Calculated properties

## β-WSi2(0001) surface, 8.8 Å film
revTPSS results
remark: doubtful
E_vac − E_F: 4.23 eV
experiment: WSi2 (I4/mmm): work function = 4.7 eV (300 K)

## rhombohedral BiSbSeTe2 (No. 160), two-dimensional crystal, 1 layer
r2SCAN+D3(BJ) results
calculated bandgap energy: 0.96 eV

## rhombohedral Li2NbBiO6 (No. 146), substitutional molybdenum on the niobium site (MoNb), 1 in 4
GGA-PBE results
remark: doubtful: the moment doesn't fit the electron count, so bands are partly filled on this k-mesh
M_tot per cell: 0.552 μ_B
maximum spin magnetic moment on a single atom: 0.040 μ_B

## CuAu-type NaBi(110) surface, 9.7 Å film
GGA-PBE results
γ_surf: 0.27 J/m2

## MnB, (001) thin film, about 8 Å thick
r2SCAN meta-GGA results
electronic density of states near the Fermi level (within about 0.2 eV): 0.473 states/eV per atom
spin polarization ratio near the Fermi energy: -18.85 %
maximum spin magnetic moment on a single atom: 3.312 μ_B

## D023 HfAl3 (No. 139), substitutional tantalum on the hafnium site (TaHf), 1 in 10
GGA-PBEsol results
remark: doubtful: it includes the strain energy of another functional's geometry
substitution energy E_sub: 0.71 eV

## tetragonal BaZn2Ga2 (No. 129)
GGA-PBE results
a-axis lattice constant: 4.516 Å
length of lattice vector c: 11.12 Å
density: 5.966 g/cc
average nearest-neighbour interatomic distance: 2.832 Å
shortest interatomic contact: 2.659 Å

## tetragonal SrCaTi2O6 (No. 121), substitutional sodium on the strontium site (NaSr), 1 in 4
GGA-PBE results
substitution energy E_sub: 4.45 eV